Calculated properties

Calculations on a (0001) slab of NaYbS2 [R-3m] with r2SCAN+rVV10 yield a surface energy γ of 0.70 J/m2.

With r2SCAN meta-GGA, we obtain for a (100) slab of ordered Sr2Ge0.125Si0.875O4 [P1] a surface energy γ of 0.98 J/m2.

With r2SCAN+rVV10, we obtain for the (110) surface of Cs2Si2Se5 [C2/c] a surface energy γ of 0.25 J/m2.

With r2SCAN+rVV10, we obtain for a (010) slab of BaPt2SnBi [P2_1/m] a surface energy γ of 0.91 J/m2.

Calculations on a (101) slab of thorium digermanide [Cmmm] with GGA-PBEsol yield a surface energy γ of 1.21 J/m2.

With r2SCAN meta-GGA, we obtain for a (011) slab of La8V7WO32 [P1] a surface energy γ of 0.58 J/m2.

With r2SCAN meta-GGA, we obtain for a (311) slab of LiCa4Ga [F-43m] a surface energy γ of 0.60 J/m2.

With r2SCAN meta-GGA, we obtain for a (011) slab of Ir3Si4 [Pnma] a surface energy γ of 1.57 J/m2.